With HSE06 on r²SCAN geometries, we obtain for an In atom (bonded to 5 O; to 6 O without the defect; 2.17 Å from the defect) at an O vacancy (charge +2; the missing O was bonded to 1 In and 3 Zn; nearest metals Zn at 2.2 Å, In at 2.2 Å, Zn at 2.3 Å, Zn at 2.3 Å and In at 2.8 Å) in amorphous InGaZnO_x (In/Ga/Zn molar ratio 5/1/3) (remark: such values missed their lab check, which had only other elements; a learned potential made the glass) a quadrupole coupling C_Q of ¹¹⁵In of 165 MHz.
Calculations on lead substituting for aluminum (PbAl) in monoclinic ordered Sc₀.₁₂₅Al₀.₈₇₅N (Cm) (an ordered alloy, on the 2a site with 4 N neighbours at a mean 1.91 Å) with G0W0@r²SCAN + r²SCAN relaxation energies (remark: spin-orbit coupling matters here, and is left out; the host's gap may be too narrow; not converged with the cell's size; not checked against measurements) yield a transition level above valence band (+1/0) of 3.31 eV and a transition level above valence band (0/-1) of 3.58 eV.
Calculations on a silicon vacancy (VSi) in tetragonal zirconium silicate (ZrSiO₄) (I4₁/amd) (net spin 2 μB at charge 0 and 1 μB at charge -1) with hybrid DFT (HSE06) (remark: the same atoms are lower as another defect) yield a mass-weighted displacement ΔQ between the charge states (0/-1) of 2.67 amu^½ Å and a largest displacement of an atom between the charge states (0/-1) of 0.36 Å.
With r²SCAN-D4//ωB97X-D3(BJ), we obtain for the gas-phase insertion WH2Cp2 + GeH2 → WH(GeH3)Cp2 (remark: the same calculation in ωB97M-V missed its lab check on activation energies) an activation enthalpy at 298 K (from separated reactants, singlet path) of -64.0 kJ/mol.
With DFT (r2SCAN), we obtain for the (101̄4) surface plane of hexagonal silicon carbide (SiC) (P6₃mc) (4H polytype, 16.5 Å slab, relaxed in the 1×1 cell, cut between atomic planes 0.16 Å apart, with Si outermost on one side and C on the other, on the side cut with Si outermost, for the Si atom 0.80 Å below the outermost atom) (remark: may depend on the slab's thickness) an outward displacement from the bulk site of -0.23 Å, a lateral displacement from the bulk site of 0.30 Å, a Bader charge of 2.66 e, a shortest Si-C distance of 1.754 Å and an atomic magnetic moment of 0.00 μB.
With DFT (r2SCAN), we obtain for an O atom (neighbours In at 2.12 Å (which has 4 O), In at 2.16 Å (5 O), In at 2.32 Å (5 O), In at 2.40 Å (6 O); 2.87 Å from the defect) at an O vacancy with one H 4.3 Å away (charge 0; as H on metal; the missing O was bonded to 2 In and 2 Zn; the metals nearest to the vacant site are Zn at 1.9 Å, In at 2.1 Å, Zn at 2.2 Å, Zn at 2.6 Å and Zn at 3.2 Å) in amorphous InGaZnO_x (In/Ga/Zn molar ratio 1/1/2) (remark: a learned potential made the glass; it may ionize in a larger cell; this form is never the stable one in HSE06) a net s spin on the atom (in its PAW sphere) of 0.005 electrons and a net p spin on the atom (in its PAW sphere) of 0.040 electrons.
With DFT (PBEsol), we obtain for the band of the symmetric C-H stretch of CH3 bonded to Si (3 modes per cell) at the reacting site after the step N-H* + SiMe3(NMe2) → N-SiMe3* + HNMe2 on β-Si3N4(10-10) with 4.5 NH2 and 4.5 NH per nm² (1.3 nm² cell) (remark: not checked against measurements; the product may have lower forms; rough, from few k-points) an infrared intensity (per cell, summed over both in-plane directions) of 13 km/mol.
With r²SCAN+rVV10, we obtain for the band of the C-H stretch of CH3 bonded to Mo (one mode per cell) at the reacting site after the step O-MoCl4* + AlMe3 → O-MoMeCl3* + AlMe2Cl (earlier: MoCl5 binds at O-H and loses Cl as HCl) on (101) surface of α-cristobalite SiO₂ with 4.9 Q³ silanols/nm² (1.6 nm² cell) (remark: such values missed their lab check in r2SCAN+rVV10; the product may have lower forms) a harmonic wavenumber of 3100 cm-1, an anharmonic wavenumber (Morse estimate) of 2974 cm-1 and a harmonic wavenumber with D in place of H of 2286 cm-1.
Calculations on an ordered monolayer of the sulfonic acid C6H6O3S (R-SO3H → RSO3* + H*, R = phenyl, H* on a surface anion) on unmodified ZrO₂(001) in the monoclinic phase (2.48 molecules per nm², 2 per cell) with optB88-vdW on rev-vdW-DF2 geometries (remark: not checked against measurements; the surface may rebuild to a lower form; includes a rearrangement of the surface) yield a reaction energy per molecule (from the uncoated surface and the gas, negative if favourable) of -3.22 eV.
Calculations on the gas-phase dipolar dissociation e⁻ + Nb(iPr)F₄ → NbF₄⁻ + iPr⁺ + e⁻ with ωB97M-V//ωB97X-D3(BJ) (remark: not checked against measurements) yield a thermochemical threshold energy at 0 K of 7.64 eV.
Calculations on interstitial Si near the interface of Si4O5N2 on Si(001) (4.4 Å into the amorphous Si4O5N2 from interface 1, bonded to 1 N + 1 O at charge +2, bonded to 1 H + 1 N + 1 O + 1 Si at charge 0) with hybrid DFT (HSE06) (remark: one site in one model; the defect moves or rebonds away from this site; this method missed its lab check) yield an effective correlation energy U (charge +1) of -1.28 eV.
With DFT (r2SCAN), we obtain for the Ta-C pair (Ta on Ru's site and interstitial C) in hexagonal ruthenium (Ru) (P6₃/mmc) (96-site supercell, 2.12 Å apart, sharing 4 host neighbours, C beside 5 Ru) a shortest C-Ru distance of 1.94 Å.
With DFT (r2SCAN), we obtain for an O vacancy with added NH near the interface of Al2O3 on Al0.25Ga0.75N(0001) (0.8 Å into the amorphous Al2O3 from interface 1, the Ga face, (0001), of Al0.25Ga0.75N against Al2O3) (remark: one site in one model; not checked against measurements) a binding energy (positive if bound) relative to a free NH radical (charge +1 before and after) of 4.09 eV, a binding energy (positive if bound) relative to a free NH radical (charge 0 before and after) of 6.00 eV and a binding energy (positive if bound) relative to a free NH radical (Fermi level at the CBM of Al0.25Ga0.75N) of 6.00 eV.
Calculations on the reaction MoO2(acac)2* → MoO2(CH3C(O)CC(CH3)O)(acac)* + H* on Mo(110) precovered with 9.1 NH per nm² (1.75 nm² cell, acac: acetylacetonate) with r²SCAN+rVV10//rev-vdW-DF2 (remark: the same calculation in rev-vdW-DF2 missed its lab check on clean surfaces' barriers; the layer has a lower arrangement that the search missed; the layer rearranges into a higher form than its reference, and a lower one may exist; any barrier to entering the layer is left out) yield an energy of the transition state relative to the gas-phase reactant of -4.68 eV.
With hybrid DFT (HSE06), we obtain for tin substituting for hafnium next to lanthanum substituting for hafnium (SnHf–LaHf) in baddeleyite-type hafnia (charge 0, spin 1/2, about C1 symmetry, nucleus: Hf with 7 O at 2.00 to 2.34 Å, 2.17 Å from the atom with the most spin) (remark: the isotropic part lacks core polarization) a principal ¹⁷⁷Hf hyperfine value (smallest in size) of -21.8 MHz, a principal ¹⁷⁷Hf hyperfine value (middle in size) of -23.4 MHz and a principal ¹⁷⁷Hf hyperfine value (largest in size) of -25.0 MHz.
Calculations on Ru on Zn's site in wurtzite ZnO (P63mc) (charge 0, spin 2, about Cs symmetry, nucleus: O with 3 Zn at 1.95 to 1.98 Å and 1 Ru at 2.08 Å, 2.08 Å from the atom with the most spin, mean of 2 alike) with r²SCAN on HSE06 geometries (remark: in a test radical the isotropic part was over 25% off the all-electron value) yield an isotropic ¹⁷O hyperfine coupling a of -16.2 MHz and an axial ¹⁷O hyperfine coupling b (A∥ = a + 2b) of -1.20 MHz.
Calculations on Ga on Si's site near the interface of pseudomorphic Si0.75Ge0.25 on Si(001) (2.1 Å into the Si0.75Ge0.25 from interface 1, at a site bonded to 4 Si, Fermi level at the VBM of Si0.75Ge0.25, against α-Ga and Si) with DFT (r2SCAN) (remark: one site in one model; not checked against measurements) yield a formation energy (charge -1) of 0.55 eV.
With hybrid DFT (HSE06), we obtain for manganese substituting for gallium next to boron substituting for gallium (MnGa–BGa) in α-gallium nitride (charge +2, spin 1, about Cs symmetry, nucleus: Ga with 4 N at 1.92 to 2.00 Å, 3.16 Å from the atom with the most spin, mean of 2 alike) a quadrupole coupling eQVzz/h of ⁶⁹Ga of 27.9 MHz, a field-gradient asymmetry η of 0.31, a net spin on the atom (in its Voronoi cell) of 0.009 electrons, a net s spin on the atom (in its PAW sphere) of 0.004 electrons and a net p spin on the atom (in its PAW sphere) of 0.007 electrons.
With binary-encounter-Bethe (BEB) theory on G0W0 levels//ωB97X-D3(BJ), we obtain for gaseous ZnCl(OPh) (name: chloro(phenoxo)zinc) (remark: not checked against measurements) a total electron-impact ionization cross section at 10 eV of 0.396 Å², a total electron-impact ionization cross section at 12 eV of 1.14 Å², a total electron-impact ionization cross section at 15 eV of 3.43 Å², a total electron-impact ionization cross section at 20 eV of 7.77 Å², a total electron-impact ionization cross section at 30 eV of 14.2 Å² and a total electron-impact ionization cross section at 50 eV of 19.7 Å².
Calculations on an ordered monolayer of the phosphonic acid C8H19O3P (R-PO(OH)2 → RPO3H* + ½ H2, R = octyl) on bare WC(0001), ending in W (3.42 molecules per nm², 1 per cell) with rev-vdW-DF2 (remark: not checked against measurements) yield a reaction energy per molecule (from the uncoated surface and the gas, negative if favourable) of -3.18 eV, a reaction energy per area (from the uncoated surface and the gas, negative if favourable) of -10.9 eV/nm² and a work function of the uncoated surface of 5.12 eV.
Calculations on the silicon self-interstitial next to substitutional arsenic (Siᵢ–As_Si) in c-silicon (net spin 0 μB at charge +3 and 1 μB at charge +2) with HISS (remark: one charge is never the lowest (negative U); the pair isn't bound at some charges) yield a mass-weighted displacement ΔQ between the charge states (+3/+2) of 2.82 amu^½ Å and a largest displacement of an atom between the charge states (+3/+2) of 0.48 Å.
With rev-vdW-DF2, we obtain for an ordered monolayer of the phosphonic acid C10H6F17O3P (R-PO(OH)2 → RPO3H* + H*, R = 1H,1H,2H,2H-perfluorodecyl, H* on a surface anion) on bare tetragonal SrTiO3(001), TiO2-ended (1.65 molecules per nm², 1 per cell) a number of gauche bonds in the tails of 0 per cell, a mean number of bonds to the surface of 2 per molecule and a mean bond length from the molecule's O to the surface's Ti of 2.04 Å.
With HSE06 ΔSCF on r²SCAN geometries, we obtain for a Zn atom (with a share of the trapped electrons; neighbours O at 1.88, 1.91 and 1.94 Å; nearest metal Zn at 2.80 Å; 2.42 Å from the defect) at an O vacancy (charge 0; the missing O was bonded to 2 In and 2 Zn; nearest metals Zn at 1.8 Å, In at 2.2 Å, In at 2.2 Å, Zn at 2.4 Å and Zn at 3.1 Å) in amorphous oxide of In and Zn in the atomic ratio 1:3 (remark: not checked against measurements; a learned potential made the glass; it may ionize in a larger cell) a core-level Zn 2p binding-energy shift (relative to its element's mean in the defect-free film) of 0.47 eV.
Calculations on the reaction Hf(MeCp)(NH3)* → Hf(MeCp)(NH2)* + H* on Hf/N-terminated HfN(100) with r²SCAN+rVV10//rev-vdW-DF2 (remark: this method puts whole depositions too far uphill) yield a reaction energy (each species adsorbed separately) of -2.26 eV.
With rev-vdW-DF2//r²SCAN+rVV10, we obtain for RuCp2 adsorbed on graphite(0001) (coverage 0.77 per nm², intact) (remark: not checked against measurements) an adsorption energy (negative if bound) of -0.49 eV.
With DFT (r2SCAN), we obtain for a Zn atom (bonded to 4 O; 3.42 Å from the defect) at an O vacancy holding two H (charge 0; as two H on metals; the missing O was bonded to 3 In; nearest metals In at 1.9 Å, In at 2.3 Å, In at 2.4 Å, Zn at 3.2 Å and Zn at 3.3 Å) in amorphous In-Zn oxide (In:Zn = 1:1) (remark: not checked against measurements; a learned potential made the glass; includes a lasting rearrangement of the glass; with the core hole its sign may differ) an initial-state Zn 1s binding-energy shift (relative to its element's mean in the defect-free film) of -0.10 eV and an initial-state Zn 1s binding-energy shift (relative to the same atom without the defect) of -0.23 eV.
Calculations on platinum diffusing by the vacancy mechanism in trigonal divanadium nitride (V₂N) (P3̄1m) (on V's site, paired with a vacancy of V) with DFT (r2SCAN) (remark: not checked against measurements) yield a solute-vacancy binding energy (positive if they attract) of 0.52 eV.
With r²SCAN+rVV10//rev-vdW-DF2, we obtain for Ir(hfac)(CO)2 adsorbed on Ir(211) precovered with 5.5 O per nm² (1.82 nm² cell, hfac: hexafluoroacetylacetonate) (remark: the same calculation in rev-vdW-DF2 missed its lab check on clean surfaces; the layer rearranges into a higher form than its reference, and a lower one may exist; the search may have missed a lower arrangement of the layer) an adsorption energy (negative if bound) of -2.59 eV.
Calculations on a Ga atom (neighbours O at 1.82, 1.82 and 1.86 Å; H at 1.58 Å; nearest metal In at 2.90 Å; 1.58 Å from the defect) at an O vacancy holding two H (charge 0; as two H on metals; the missing O was bonded to 2 In and 1 Ga; nearest metals Ga at 2.0 Å, In at 2.0 Å, In at 2.2 Å, Ga at 3.2 Å and Ga at 3.4 Å) in amorphous In-Ga-Zn oxide (In:Ga:Zn = 3:2:1) with HSE06 on r²SCAN geometries (remark: such values missed their lab check; a learned potential made the glass) yield a quadrupole coupling C_Q of ⁷¹Ga of -4.8 MHz and a field-gradient asymmetry η of 0.61.
Calculations on a magnesium vacancy next to sodium substituting for magnesium (VMg–NaMg) in rock-salt magnesium oxide (charge -1, spin 1, about C2v symmetry, nucleus: O with 6 Mg at 2.09 to 2.16 Å, 2.78 Å from the atom with the most spin, mean of 2 alike) with hybrid DFT (HSE06) yield an isotropic ¹⁷O hyperfine coupling a of -4.60 MHz, an axial ¹⁷O hyperfine coupling b (A∥ = a + 2b) of -5.90 MHz, a quadrupole coupling eQVzz/h of ¹⁷O of -1.27 MHz, a field-gradient asymmetry η of 0.40, a net spin on the atom (in its Voronoi cell) of 0.067 electrons and a net s spin on the atom (in its PAW sphere) of 0.002 electrons.
Calculations on an O atom (bonded to 2 Ga and 1 Zn; 2.95 Å from the defect) at an O vacancy holding one H (charge +1; as H on metal; the missing O was bonded to 1 Ga and 2 Zn; nearest metals Ga at 1.7 Å, Zn at 2.0 Å, Zn at 2.2 Å, Zn at 2.9 Å and Zn at 3.8 Å) in amorphous Ga-Zn oxide (Ga:Zn = 1:1) with LAK on r²SCAN geometries (remark: such values missed their lab check; a learned potential made the glass) yield a quadrupole coupling C_Q of ¹⁷O of 4.40 MHz.
With r²SCAN ΔSCF, we obtain for magnesium substituting for gallium next to a gallium-on-arsenic antisite defect (MgGa–GaAs) in zinc-blende gallium arsenide (charge -1, atom: Ga with 3 Ga at 2.38 Å and 1 Mg at 2.93 Å, part of the defect) (remark: such values missed their lab check, which had only other elements; one k-point can split like atoms by about 0.3 eV; less sure, as charge may have moved towards the hole) a core-level Ga 2p binding-energy shift (relative to the perfect crystal) of -1.03 eV and a final-state (screening) part of the Ga 2p shift (relative to the perfect crystal) of -0.39 eV.